Formula  Symmetry  Case  Theory  Remark  Change in the rigid work of separation per Ru atom (from the pure crystal's) [eV]  Peak traction (in rigid separation, estimated at r2SCAN's peak opening) [GPa]  Relative change in the peak traction (from the pure crystal's, estimated at r2SCAN's peak opening) [%]
TaN (tantalum mononitride)  P$\bar{6}$m2, no. 187  (10$\bar{1}$0) cleavage through a layer of substitutional Ru on Ta sites, WC-type lattice, Ru density 2.95 nm⁻² or 1 in 4 primitive plane cells, charge-neutral cell, cut between atomic layers 1.70 Å apart, exposing N on one side and Ta on the other  RPBE on rescaled r2SCAN geometries  not checked against measurements; may be of another magnetic state  -2.50  44.1  -20.2